First-principles data

* orthorhombic La2CoIr (space group Amm2, orthorhombic): r²SCAN bulk resistivity times mean free path along the axis where the product is largest 37.7 ×10⁻¹⁶ Ω m²